Calculated properties

[DFT (PBEsol)] LiZrPdIn (F-43m): lowest zone-centre optic mode frequency (negative when imaginary) = 159.1 cm^-1, double refraction (n_e − n_o) = 0.000
[HSE06+D3(BJ)] PSCl (P3m1): lowest zone-centre optic mode frequency (negative when imaginary) = -28.50 cm^-1
[SevenNet-l3i5 (machine-learned potential)] ZnLuNO (Pmma): lowest zone-centre optic mode frequency (negative when imaginary) = -35.50 cm^-1
[r2SCAN meta-GGA] YScAl4 (F-43m): lowest zone-centre optic mode frequency (negative when imaginary) = 186.1 cm^-1